DFT results

DD-r2SCANH run on ZnAl2O4 spinel, -0.5% uniaxial strain along [110] finished: calculated energy gap = 7.5 eV
PET-OMat-S (machine-learned potential) run on HfTiZr4Si4 (space group P4/m), +1% biaxial strain in the (001) plane finished: atomic volume = 18 Å³/atom
r2SCAN meta-GGA run on C8H4Cr2Te8P2 (space group Cmce, No. 64) (remark: doubtful) finished: electron effective mass = 0.65 m₀
DFT (PBEsol) run on Fe6AlSnC2 (space group P4/mmm, No. 123), P4/mmm order with 33% unlike pairs (remark: doubtful) finished: net spin moment = 0.1 μ_B/atom
PET-OMat-S (machine-learned potential) run on Hf3Cr5 (space group Cmmm, No. 65) finished: Hill shear modulus = 52.06 GPa, E_Hill = 134.8 GPa, isotropic Poisson ratio (VRH) = 0.294, speed of sound (longitudinal, polycrystalline) = 4.172 km/s, S-wave velocity of the polycrystalline material = 2.252 km/s, elastic-constant Debye temperature TD = 296.5 K
DFT (PBEsol) run on BaLuCuFeO5 (space group P4mm, No. 99) (remark: not the ground state) finished: net spin moment = 0.5 μ_B/atom
r2SCAN meta-GGA run on Be2Zn3S5 (space group R3m, No. 160), on the lattice of Be2Zn3Se5 finished: calculated minimum direct energy gap = 2.619 eV
r2SCAN meta-GGA run on Sc3CoPb3Ge2 (space group P-62m, No. 189) (remark: doubtful: the cell is unstable against strain in DFT) finished: elastic stiffness constant C11 = 32.29 GPa, elastic stiffness constant C12 = 153.9 GPa, elastic stiffness constant C13 = 43.50 GPa, elastic stiffness constant C33 = 121.0 GPa, elastic stiffness constant C44 = -1.29 GPa
DFT (PBEsol) run on Cd4MnSe4Te (space group I-4) finished: elastic stiffness constant C44 = 20.68 GPa, maximum spin magnetic moment on a single atom = 4.220 μ_B, isotropic Poisson ratio (VRH) = 0.368, speed of sound (longitudinal, polycrystalline) = 3.534 km/s, S-wave velocity of the polycrystalline material = 1.617 km/s, elastic-constant Debye temperature TD = 178.1 K
r2SCAN meta-GGA run on brookite TiO2 (space group Pbca), +2.25% shear strain between [001] and [010] finished: energy difference ΔE with respect to the unstrained lattice = 1.672 meV/atom, tangential stress = 2.204 GPa
r2SCAN+D3(BJ) run on Sb2SSeTe (space group C2/m) finished: bulk modulus K = 32 GPa
MACE-MPA-0 (machine-learned potential) run on NbCu3Al (space group Cmcm, No. 63) (remark: without LO-TO splitting) finished: ω_max(Γ) = 291 cm^-1